Simulation summary

HSE12 run on Pt3TeS2Se3 (space group Cm), 2D slab, 1L nanosheet finished: computed bandgap energy = 2.05 eV
GGA-PBEsol run on SrIn8 (space group I4/mmm) finished: incompressibility = 40 GPa
MACE-MPA-0 (machine-learned potential) run on YCoRuGe2 (space group I-4m2) finished: volume per atom = 17.1 Å3/atom
GGA-PBEsol run on Ti4Co3Ni (space group Amm2) (remark: doubtful: the cell and its end members may not have kept one structure) finished: enthalpy of mixing ΔH_mix from the Cmcm end members TiCo and TiNi = 12.70 meV atom⁻¹